* SnBa$_4$SbO (Cmcm, no. 63): r²SCAN+rVV10 ω$_p$ 1.60 eV, rms Fermi velocity ⟨v_F²⟩^(1/2) 2.87 ×10⁵ m/s, resistivity–mean free path product (ρλ) 60.6 ×10⁻¹⁶ Ω m², minimum unscreened plasma frequency 0.81 eV, maximum Drude plasma frequency 1.90 eV, ρλ product along the best axis 44.8 ×10⁻¹⁶ Ω m²
* Al$_3$Au$_4$AgLa$_2$ (P$\bar{4}$m2, no. 115): r2SCAN ω$_p$ 4.20 eV, rms Fermi velocity ⟨v_F²⟩^(1/2) 5.28 ×10⁵ m/s, resistivity–mean free path product (ρλ) 16.4 ×10⁻¹⁶ Ω m², minimum unscreened plasma frequency 2.88 eV, maximum Drude plasma frequency 4.72 eV, ρλ product along the best axis 13.1 ×10⁻¹⁶ Ω m²
* Ti$_4$BC$_2$ (Cmcm, no. 63): r2SCAN ω$_p$ 2.78 eV, rms Fermi velocity ⟨v_F²⟩^(1/2) 2.51 ×10⁵ m/s, resistivity–mean free path product (ρλ) 16.7 ×10⁻¹⁶ Ω m², minimum unscreened plasma frequency 2.15 eV, maximum Drude plasma frequency 3.45 eV, ρλ product along the best axis 11.2 ×10⁻¹⁶ Ω m²
* Ni$_3$FeCa$_2$P$_4$ (P$\bar{4}$m2, no. 115): r2SCAN ω$_p$ 2.53 eV, rms Fermi velocity ⟨v_F²⟩^(1/2) 2.77 ×10⁵ m/s, resistivity–mean free path product (ρλ) 25.8 ×10⁻¹⁶ Ω m², minimum unscreened plasma frequency 0.92 eV, maximum Drude plasma frequency 3.03 eV, ρλ product along the best axis 18.7 ×10⁻¹⁶ Ω m²